Computed values

Task: estimate the r2SCAN result for a vacancy on the Hf sublattice in baddeleyite-type HfO<sub>2</sub> (N↑ − N↓ equivalent to 1 μB at q = +1 and 0 μB at q = 0) (remark: the same atoms are lower as another defect; the host also self-traps holes; such energies were too low in their lab check).
Answer: vertical absorption energy for exciting a valence band electron to the defect at charge +1 1.31 eV